We ran DFT (LDA) on Co3Ge (Pm-3m) and found that its net magnetic moment is 0.3 μB per atom.